Formula, Symmetry, Case, Functional, Remark, Result
Bi4Sb3Cl21, No. 146, -, r2SCAN+rVV10, -, modulus of rigidity (G) 6 GPa; E-modulus 17 GPa
(100)-oriented Ni2Pt3Hg2 surface, No. 65, slab: large, r2SCAN, -, E_ads(O) from r2SCAN 2.30 eV; DFT-r2SCAN OOH adsorption energy 3.99 eV; atomic oxygen adsorption energy minus OOH adsorption energy from the r²SCAN meta-GGA -1.69 eV
Ti11IrO24, C2, -, r2SCAN+U, -, theoretical density 4.41 g cm⁻³; ΔE vs. competing phases 45 meV/atom
LiTiTa3N5, No. 63, -, r2SCAN, -, net magnetization 0.00 μB/atom
Pb3S2F2, No. 199, -, r2SCAN, -, formation energy per atom -1.32 eV per atom
MgCdZnF6, No. 102, -, HSEsol, -, formation energy per atom -2.83 eV per atom
NaAgSc2O4, P-3m1, -, r2SCAN+rVV10, -, electron effective mass for density of states calculations 3.70 mₑ; density of states effective mass of holes m_dh 16.00 mₑ; minimum CB to CB+1 separation ΔE_min around the CBM 1.09 eV; minimum directional electron effective mass 2.87 mₑ; heaviest principal electron mass 5.19 mₑ; absolute CBM offset between spin channels 0.00 eV
Mg3ZrS4, P63/mmc, (10-11) surface, r2SCAN, may be polar, surface energy σ 1.06 J m⁻²
Al8NbMo3N16H8, No. 25, -, r2SCAN, -, theoretical density 3.97 g cm⁻³; ΔE vs. competing phases 70 meV/atom; cohesive energy (E_coh) 5.07 eV per atom; density of states at the Fermi level 0.05 per eV per atom
Rb2Co3Ga13, Amm2, (011) surface, r2SCAN+rVV10, -, surface energy σ 0.84 J m⁻²
LiSr8Co14RuO32, Pm, -, HSEsol, the magnetic order is undecided, largest atom-resolved magnetic moment 1.42 μ_B; spontaneous magnetization 0.06 T
Ag6VCl8, Fm-3m, -, r2SCAN+rVV10, -, volume 21.9 Å^3/atom